slab model of the orthorhombic Pca21 HfO2 (001) surface (free-standing, 6 cation layers), polar c axis, 1 O replaced by 2 Cl apiece on each surface per 26 Å² cell, faces labeled by the as-cut polarization | r²SCAN on r²SCAN+rVV10 geometries (remark: not checked against measurements; the film left that phase as it relaxed, and what it became depends on the search; rough, as the bare film leaves this phase) | substitution energy per O replaced with 2 Cl, relative to the clean slab, with HCl as reactant and H2O as by-product (negative if exothermic) -0.616 eV
slab model of the orthorhombic Pca21 Hf0.5Zr0.5O2 (001) surface (free-standing, 6 cation layers), P ∥ c, alternating Hf/Zr planes, 1 × (OH⁻ on the P+ face, H⁺ on the P− face) adsorbed per 26 Å² | r²SCAN on r²SCAN+rVV10 geometries (remark: not checked against measurements; rough, as the bare film leaves this phase) | reaction energy ΔE per +/− charge pair deposited on the surfaces of the adsorbate-free slab, with H2O as reactant (negative if downhill) -1.039 eV
slab model of the tetragonal ZrO2 (110) surface (P42/nmc, free-standing, 4 cation layers), both surfaces with 2 × (2 F in place of one O) per 26 Å² cell each, indexed to a 3.6 Å × 3.6 Å × 5.2 Å cell | PBEsol on r²SCAN+rVV10 geometries (remark: not checked against measurements; the film left that phase as it relaxed, and what it became depends on the search; the bare film was held to its symmetry) | substitution energy per O replaced with 2 F, relative to the clean slab, with HF as reactant and H2O as by-product (negative if exothermic) -2.839 eV
unsupported w-ZnO(0001) film (P6_3mc, 2 cation layers), (2×2) cell, OH⁻(ads) on the (+) face, H⁺(ads) on the (−) face, 2 of each per 36 Å² | one-shot HSE06 on r²SCAN+rVV10 orbitals and geometries (remark: not checked against measurements; rough, as the bare film leaves this phase) | reaction energy ΔE per +/− charge pair deposited on the surfaces of the adsorbate-free slab, with H2O as reactant (negative if downhill) -0.553 eV
unsupported w-AlN(0001) film (P6_3mc, 2 cation layers), 2×2 cell, with 3 × (OH⁻ added on the positive face and H⁺ added on the negative face) per 33 Å² cell, faces named by its polarization as cut | one-shot HSE06 on r²SCAN+rVV10 orbitals and geometries (remark: not checked against measurements; the film left that phase as it relaxed, and what it became depends on the search; the phase may yet survive in DFT; rough, as the bare film leaves this phase) | reaction energy ΔE per +/− charge pair deposited on the surfaces of the adsorbate-free slab, with H2O as reactant (negative if downhill) -2.043 eV